Computed values

Compound & Symmetry & Theory & Result \\
\hline
CoSbAs & P21/c & r2SCAN+rVV10 & net magnetic moment μ 0.00 μ_B/atom \\
Li3Ag4CuCd4In8S20 & I-4 & r2SCAN meta-GGA & modulus of elasticity in shear 17 GPa; Young's modulus 45 GPa \\
Pr3SbSe3 & I4132 & r2SCAN+rVV10 & K0 46 GPa \\
Hg2CdBe3Te6 & I-42d & r2SCAN+rVV10 & net magnetic moment μ 0.00 μ_B/atom \\
Zn4Sb2Te3 & P-4m2 & r2SCAN+rVV10 & K0 48 GPa \\
TiCdAl2As4 & I-4 & r2SCAN meta-GGA & ε_elec from r2SCAN 11.27 \\
RbBa2YTe4 & Cmmm & HSE06 hybrid DFT & theoretical Eg^dir 2.15 eV; theoretical Eg^SOC 1.88 eV \\
KAgMgTe2 & I-4m2 & r2SCAN+rVV10 & density 4.68 g/cc; energy above the lowest-energy combination of other phases -11 meV atom⁻¹; cohesive energy of the solid 3.06 eV per atom \\
BaMg3CrO4(PO4)2 & P-3 & r2SCAN+rVV10 & density 3.75 g/cc; energy above the lowest-energy combination of other phases 53 meV atom⁻¹; cohesive energy of the solid 5.53 eV per atom \\
InTi2(PO4)3 & R-3c & HSE06 hybrid DFT & theoretical energy band gap 3.00 eV \\
RbKHf4Sb4ON & P4/mmm & r2SCAN meta-GGA & γ (most stable face and termination) 0.12 J/m^2; WF of the most easily formed facet in its most stable termination 1.37 eV \\
Ta15C16 & Im-3m & r2SCAN meta-GGA & net magnetic moment μ 0.00 μ_B/atom \\